First-principles data

r2SCAN meta-GGA predicts that Mg5Y3 (Cmmm) has a lattice constant a of 7.706 Å, a lattice constant b of 10.57 Å and a lattice constant c of 5.205 Å.
rVV10 predicts that TaMoWReSe₈ (Pmm2, no. 25) has a highest zone-centre vibration of the computed cell of 301.4 cm⁻¹, an energy of mixing from TaMo2ReSe8 and TaW2ReSe8 in the Pmm2 structure of 0.921 meV/atom and a Poisson's ratio (Hill average) of 0.246.
r2SCAN+SOC predicts that Zr₂Sn(001) surface (Pnma, no. 62) (18.2 Å thick film) has a computed band gap of 0.00 eV.
r2SCAN meta-GGA gives the neutral Cu vacancy in Ba₂CuBiO₆ (I4/mmm, no. 139) (cell size N_atoms = 40) a mean outward shift of the defect site's first shell of neighbours of 0.142 Å and a largest shift of a host atom of 0.168 Å.
r2SCAN+rVV10 gives a sheet of silicon sesquitelluride (P3̄1m, no. 162) (2-layer stack) a mean distance to the nearest neighbour of 2.532 Å, a height between the outermost atoms of 10.70 Å and a mean spacing of the layers of 7.064 Å.
r2SCAN+rVV10 gives a Mo substitutional on Pb in α-plumbous oxide (sublattice concentration 1/16) a net spin moment of the cell of 2 μB.
HSE06 hybrid DFT gives an Al substitutional on Ge (site 2 of 3) in ordered Sn₀.₂₅Ge₀.₇₅Te (Pm, no. 6) (sublattice concentration 1/12) (remark: doubtful: it includes the strain energy of another functional's geometry) a substitution energy of -0.11 eV.
PBEsol+D3 predicts that a S substitutional on Br in vacancy-ordered double perovskite cesium hexabromotellurate(IV) (sublattice concentration 1/24) has a substitution energy of 2.38 eV.